NiGe2 (space group C2/m) | PBEsol | energy of formation: -0.2 eV/atom
Rh5Ni intermetallic (space group Cmmm, No. 65), constrained to the Rh5Pt lattice | BEEF-vdW | density of states within about 0.2 eV of the Fermi level: 1.700 states/eV per atom | spin polarisation near the Fermi level: 6.44 % | largest spin moment on one atom: 0.743 μB
SiBiS (space group C2/m, No. 12) | r2SCAN+rVV10 | density: 5.626 g/cm³ | mean distance to the nearest neighbour: 2.342 Å | lattice constant a: 14.80 Å | lattice constant b: 3.265 Å | lattice constant c: 7.179 Å | β of the conventional cell: 113.7 °
sodium uranium nitride (NaUN4) (space group R-3m, No. 166) | PBEsol (remark: doubtful) | energy of formation: 0.4 eV/atom
Al3GaAs2P2 (space group Pm, No. 6) | r2SCAN (remark: doubtful) | mean electron mass: 0.34 m_e
manganese boride (Mn5B3) (space group I4/mcm, No. 140) | r2SCAN | elastic constant C13: 117.5 GPa | elastic constant C33: 319.2 GPa | elastic constant C44: 183.8 GPa | largest spin moment on one atom: 2.305 μB | Poisson's ratio (Hill average): 0.165 | longitudinal speed of sound in a polycrystal: 7.721 km/s
Mg3HfTi2Pt6 (space group Cmmm) | MACE-MPA-0 (machine-learned potential) (remark: doubtful: it relaxed to a cell whose proportions differ from the given one's by over 8%) | bulk modulus: 113 GPa
Pd2GeS6 (space group C2/m, No. 12) | r2SCAN+D3(BJ) | hole mass (harmonic mean over directions): 1.113 m_e